DFT results

Calculations on one Ar atom in amorphous phase of HfO<sub>2</sub> (at one supercell's bottleneck, ringed by 4 Hf and 4 O atoms and centred 2.03 Å from the nearest atom of the empty host, with a closest Ar–O contact of 2.41 Å) with rev-vdW-DF2 on r2SCAN+rVV10 geometries (remark: not checked against measurements; a learned potential made the glass; bonds of the glass change; a lower path may be missing) yield a bottleneck energy of the easiest permeation path through the glass, relative to the permeant in vacuum of 4.27 eV and a diffusion barrier (highest point on the lowest-barrier path through the glass, relative to the lowest-energy site) of 2.68 eV.

Calculations on a surface Al atom (bonded to 4 O, and to F of the adsorbate; 1.5 Å below the adsorbate-free surface's top heavy atom) beside reacted ClF3 (split into ClFO (with O from the slab, with no bond to the surface) and 2 × F (on Al)) on amorphous Al2O3 with 7.2 OH per nm² (coverage 0.90 per nm²) with r2SCAN+rVV10 (remark: one small patch, and a learned potential made the glass; the surface is metastable, as it has a lower form; other products may be lower) yield an Al-O bond length (min) of 1.77 Å, a longest Al–O bond length of 2.21 Å and a distance from surface Al to the bonded F atom of the adsorbate of 1.68 Å.

With r2SCAN+rVV10//rev-vdW-DF2, we obtain for TaI<sub>2</sub>* on Al-terminated Al<sub>3</sub>Ta(110) (remark: the same calculation in rev-vdW-DF2 missed its lab check) a formation energy relative to Ta(s), HI(g) and H<sub>2</sub>(g) of -2.59 eV.

Calculations on one Bi atom on free-standing monolayer 1H-TaS2 with O in place of one S of the upper face (where it lands from above) with rev-vdW-DF2 yield a Bader effective charge of Bi, positive for electron loss of 1.13 e, a site-projected moment of Bi (Hirshfeld scheme) of 0.00 μB, a total spin moment M<sub>tot</sub> of 0 μB, a shortest Bi-O distance of 2.25 Å, a shortest Bi-S distance of 2.65 Å and a shortest Bi-Ta distance of 3.00 Å.

Calculations on the gas-phase reaction GaMeCl2 → GaCl2 + Me with a collision-limit estimate on r2SCAN-D4//PBE0-D3(BJ) (remark: not checked against measurements) yield a log10 of the upper-bound first-order rate constant (s⁻¹) in the high-pressure limit at 200 °C of -14.4, a log10 of the upper-bound first-order rate constant (s⁻¹) in the high-pressure limit at 300 °C of -8.7 and a log10 of the upper-bound first-order rate constant (s⁻¹) in the high-pressure limit at 400 °C of -4.8.

With RPBE//rev-vdW-DF2, we obtain for the reaction SiH2F2* → SiHF2* + H* on Mo(110) (remark: it probably has a faster way to split) an activation energy from the adsorbed reactant of 0.04 eV and an E<sub>TS</sub> relative to the gas-phase reactant of -1.39 eV.

Calculations on the reaction SiF* + H* → HF* + Si* on Si-terminated CoSi2(111) with RPBE//rev-vdW-DF2 yield an energy barrier measured from the isolated adsorbed reactants of 2.32 eV.

Calculations on gaseous ZnEt(nBu)⁺ (doublet, cation of: butyl(ethyl)zinc) with ωB97X-D3(BJ) yield a ZPE correction of 5.027 eV.

With transition-state theory on r2SCAN+rVV10, we obtain for the reaction C2H5* → H* + C2H4(g) (β-hydride elimination; the group's β H atom goes to the Si atom that bore the alkyl) at the two atoms of one dimer (Si-C2H5 and Si-H) on otherwise H-covered Si(001)-2×1 (2.36 nm² cell) (remark: not checked against measurements) a log10 of k in 1/s for the activated step at a temperature of 400 °C of -12.2, a log10 of k in 1/s for the activated step at a temperature of 600 °C of -6.3, a log10 of k in 1/s for the activated step at a temperature of 800 °C of -2.6 and a log10 of k in 1/s for the activated step at a temperature of 1000 °C of 0.0.

Calculations on I-atom loss on electron ionization of gaseous RuOI<sub>2</sub> (products: RuOI⁺ + I + 2 e⁻) with ωB97M-V//ωB97X-D3(BJ) (remark: not checked against measurements; a ground state's spin is unsure; spin-contaminated) yield a 0 K thermochemical threshold energy of 11.17 eV.

Calculations on Ba-alloyed SrTiO<sub>3</sub> perovskite with 3 Ba on the Sr sublattice per 4 formula units (lowest arrangement found, (001) film clamped to the lattice of SrRuO3, space group P4mm, pseudocubic axes a ≤ b) with PBEsol on r2SCAN+rVV10 geometries (remark: this method missed its lab check; for one orientation of the dopants) yield an optical relative permittivity parallel to a of 6.32, a clamped-ion permittivity along the b axis of 6.32 and a c-axis electronic dielectric constant of 5.52.

With DFT-HSE06, we obtain for Al on Zr's site in a stack of orthorhombic Hf0.5Zr0.5O2 between W(001) electrodes with 6.0 more O per nm² (sheet concentration 7.5×10¹³/cm², in orthorhombic Hf<sub>0.5</sub>Zr<sub>0.5</sub>O<sub>2</sub> at a position bonded to 7 oxygen atoms, 3.1 Å off the electrode's outermost atomic layer at interface 1) (remark: one site in one model; only its sign was checked against measurements) an electron barrier shift (positive for an increase in effective work function) of -0.05 eV.

Calculations on a Zn atom (bonded to 4 O; 3.98 Å from the defect) (the lower in coupling of 2 such) at interstitial H (charge +1; as a hydroxyl; nearest metals Zn at 2.3 Å, In at 2.6 Å, In at 2.8 Å, In at 2.9 Å and Zn at 3.2 Å) in amorphous ternary oxide containing indium and zinc in a mole ratio of 1 to 2 with HSE06 on r2SCAN geometries (remark: such values missed their lab check; a learned potential made the glass; the sign means little, as η is near 1) yield a C_Q (e²qQ/h) of ⁶⁷Zn of 22.0 MHz.

Calculations on wurtzite AlN co-doped with Ca (8.33% of cation sites) and Ge (8.33% of cation sites) (zero stress, one Al<sub>40</sub>Ca<sub>4</sub>Ge<sub>4</sub>N<sub>48</sub> special quasirandom structure (SQS)) with DFT (LDA) (remark: the same calculation in r2SCAN+rVV10 missed its lab check) yield a thickness coupling coefficient kt² of 7.8 %.

Calculations on the 12 non-hydroxyl O atoms (those within 4 Å of the defect) at interstitial H (charge +1; as a hydroxyl; nearest metals Zn at 2.3 Å, Zn at 2.4 Å, In at 2.6 Å, In at 2.6 Å and In at 2.8 Å) in amorphous 3:1:2 indium-gallium-zinc oxide with DFT-r2SCAN (remark: not checked against measurements; a learned potential made the glass; without the cell's charged background, about 0.2 eV higher per unit of positive charge) yield a site-averaged initial-state O 1s CLBE shift relative to the same sites without the defect of -0.06 eV.

Calculations on Y on Zn's site in ZnInGaO4 (R3m) (in the growth that favours it most, with chemical potentials relative to the elements of -5.2 eV for Y and -0.21 eV for Zn) with r2SCAN with HSE06 band edges + a hydrogenic model with r2SCAN's band mass (remark: not checked against measurements) yield a formation energy at the VBM for charge state 0 of 0.98 eV.